Simulation summary

When gaseous WCl4F is calculated with ωB97M-V//ωB97X-D3(BJ), the multiplicity of the most stable spin state is 2.
We ran ωB97M-V//ωB97X-D3(BJ) on gaseous NbMe2 (name: dimethylniobium) and found that its ground state multiplicity M is 4.
When gaseous MoCl4(PMe3)2 is calculated with ωB97M-V//PBE0-D3(BJ), the electronic ground-state spin multiplicity is 3.
We ran ωB97M-V//ωB97X-D3(BJ) on gaseous NMe2⁻ (anion of: dimethylaminyl radical) and found that its ground state multiplicity M is 1.